LaLuO3 in P21/m, No. 11 | MACE-MPA-0 (machine-learned potential) (remark: without LO-TO splitting) | highest-frequency Γ mode without LO–TO splitting: 529 cm⁻¹
Hg5SSe4 in R3m | Stillinger-Weber (force field) (remark: without LO-TO splitting) | highest-frequency Γ mode without LO–TO splitting: 335 cm⁻¹
In5P4As in Imm2, No. 44 | SevenNet-0 (machine-learned potential) (remark: without LO-TO splitting) | highest-frequency Γ mode without LO–TO splitting: 326 cm⁻¹
Al2PAs in R3m, No. 160 | PBE+D3(BJ) (remark: without LO-TO splitting) | highest-frequency Γ mode without LO–TO splitting: 427 cm⁻¹